DFT results

## SnSr₃Cl₈ in I4/mmm
r2SCAN+rVV10 results
mean Bader charge on strontium atoms: 1.65 e
mean Bader charge on tin atoms: 1.40 e
mean Bader charge on chlorine atoms: -0.79 e

## Al₄ZnAu₃Sr₂ in P4̄m2
r²SCAN results
mean Bader charge on strontium atoms: 1.39 e
mean Bader charge on gold atoms: -2.52 e
mean Bader charge on zinc atoms: -0.67 e
mean Bader charge on aluminum atoms: 1.36 e

## GaAg₃La₂ in Imm2
r²SCAN results
mean Bader charge on lanthanum atoms: 1.49 e
mean Bader charge on silver atoms: -0.80 e
mean Bader charge on gallium atoms: -0.59 e

## SrMnPuO6 in P-31c
r2SCAN+U results
mean Bader charge on strontium atoms: 1.70 e
mean Bader charge on manganese atoms: 1.99 e
mean Bader charge on plutonium atoms: 2.66 e
mean Bader charge on oxygen atoms: -1.06 e

## AgIrY₂C in P4/mmm
r²SCAN results
mean Bader charge on yttrium atoms: 1.76 e
mean Bader charge on iridium atoms: -0.88 e
mean Bader charge on silver atoms: -1.20 e
mean Bader charge on carbon atoms: -1.45 e

## Sr₃O₂I₂ in C2/m
r2SCAN+rVV10 results
mean Bader charge on strontium atoms: 1.54 e
mean Bader charge on oxygen atoms: -1.50 e
mean Bader charge on iodine atoms: -0.81 e

## MnEuSrSe₃ in Cmcm
r2SCAN+rVV10 results
mean Bader charge on strontium atoms: 1.53 e
mean Bader charge on europium atoms: 1.45 e
mean Bader charge on manganese atoms: 0.95 e
mean Bader charge on selenium atoms: -1.31 e

## C₈H₁₅N₃O₂S in P1̄
r2SCAN+rVV10 results
mean Bader charge on carbon atoms: 0.48 e
mean Bader charge on hydrogen atoms: 0.17 e
mean Bader charge on oxygen atoms: -1.27 e
mean Bader charge on nitrogen atoms: -1.25 e
mean Bader charge on sulfur atoms: -0.06 e

## La5In2Ga in Pbam
r²SCAN results
mean Bader charge on lanthanum atoms: 0.99 e
mean Bader charge on indium atoms: -1.62 e
mean Bader charge on gallium atoms: -1.72 e

## RuCoCaP₂ in I4̄m2
r²SCAN results
mean Bader charge on calcium atoms: 1.44 e
mean Bader charge on cobalt atoms: 0.11 e
mean Bader charge on ruthenium atoms: -0.21 e
mean Bader charge on phosphorus atoms: -0.67 e

## ZnPd₈Ca₃ in R3m
r²SCAN results
mean Bader charge on calcium atoms: 1.39 e
mean Bader charge on palladium atoms: -0.55 e
mean Bader charge on zinc atoms: 0.23 e

## Sr2LaAu3 in Cmmm
r²SCAN results
mean Bader charge on strontium atoms: 1.35 e
mean Bader charge on lanthanum atoms: 1.51 e
mean Bader charge on gold atoms: -1.41 e